Compound, Symmetry, System, Functional, Remark, Result
CaNiSi2, P63/mmc, "(11-20) surface, 7.7 Å film", DFT-r2SCAN, -, work function 4.0 eV
TaNb3C2N2, No. 187, "neutral Nb vacancy (next to 6 N), 32-site supercell", rev-vdW-DF2, -, D(E) averaged from about 0.4 eV below to about 0.4 eV above EF 0.390 states/eV per atom
Ni7In3, No. 12, "(100) surface plane, t_film = 19.5 Å", DFT-HSE06, -, D(E) averaged from about 0.2 eV below to about 0.2 eV above EF 0.413 states/eV per atom
Zr2Nb, P4/nmm, "(001) surface, 11.3 Å film", optB88-vdW, doubtful: it includes the strain energy of another functional's geometry, surface energy σ 1.6 J/m²
CoRhNi2Cu3, P21/m, -, BEEF-vdW, doubtful: it includes the strain energy of another functional's geometry, Co2Ni2Cu3–Rh2Ni2Cu3 mixing energy (R-3m endmembers as reference) -2.042 meV atom⁻¹
Rh2In5, No. 12, "(001) surface plane, t_film = 14.3 Å", DFT-r2SCAN, -, calculated electronic band gap 0.0 eV
Ti3In, No. 221, "neutral antisite In on the Ti sublattice, 32-site supercell", HISS, -, D(E) averaged from about 0.4 eV below to about 0.4 eV above EF 0.769 states/eV per atom
Mg2AgF5, No. 63, "neutral F vacancy (site 3 of 3), 48-site supercell", DFT-r2SCAN, -, average outward breathing displacement of the defect's nearest neighbours 0.139 Å; greatest distance moved by any host atom 0.658 Å
KInF3, R-3, -, vdW-DF, -, bulk modulus B 30 GPa
Nb5V, No. 12, "(010) surface plane, t_film = 13.6 Å", DFT-r2SCAN, -, D(E) averaged from about 0.2 eV below to about 0.2 eV above EF 1.327 states/eV per atom
Te4O9, No. 148, -, LDA+U, -, calculated widest DOS gap near the Fermi level EF 2.178 eV; calculated electronic gap between occupied and empty levels 2.178 eV
SrO2, No. 15, "(010) surface plane, t_film = 5.7 Å", DFT-PBEsol, -, CBM depth below vacuum 1.3 eV
KCdCO3F, P-6c2, "N substituting for O, 1 in 18", MACE-MPA-0+D3(BJ) (machine-learned potential), -, substitution energy E_sub 4.3 eV
KCdSbCl6, No. 149, "(11-20) surface plane, t_film = 3.4 Å", DFT-HSE06, -, surface energy σ 0.2 J/m²
M-type GdTaO4, No. 15, -, DFT-HSE06, -, calculated widest DOS gap near the Fermi level EF 5.486 eV; calculated electronic gap between occupied and empty levels 5.486 eV; largest local magnetic moment (spin contribution) 6.843 μB
Ta3W3Mo, No. 160, -, DFT-r2SCAN, -, average volume per atom 17 A^3/atom
ordered Ni2Ge0.5Si0.5, No. 31, "(100) surface plane, t_film = 5.6 Å", DFT-HSE06, -, work function 4.9 eV
Ag2HgSnS2Te2, No. 5, -, DFT-HSE06, -, calculated widest DOS gap near the Fermi level EF 0.602 eV; calculated electronic gap between occupied and empty levels 0.602 eV
Ti5TaAl6, No. 65, -, DFT (LDA), -, D(E) averaged from about 0.4 eV below to about 0.4 eV above EF 0.815 states/eV per atom
Pd4Au3, Immm, "(010) surface, 9.9 Å film", HISS, -, work function 5.2 eV
PbI2, -, "Ag on the Pb site in a sheet, 1 in every 12 substituted", HISS, -, CBM depth below vacuum 6.6 eV
CsInF3, No. 148, "Br on the F site, 1 in every 18 substituted", DFT-HSE06, -, calculated widest DOS gap near the Fermi level EF 3.865 eV; calculated electronic gap between occupied and empty levels 3.865 eV
Li2CuO2, No. 12, "Cd on the Li site, 1 in every 12 substituted", r2SCAN+rVV10, -, total magnetic moment per cell 5 μB; largest local magnetic moment (spin contribution) 0.594 μB
Hf6InAl, P4/mmm, "neutral Hf vacancy (next to 8 Hf and 4 In), 32-atom cell, from the pure elements", SevenNet-l3i5 (machine-learned potential), -, formation enthalpy 1.2 eV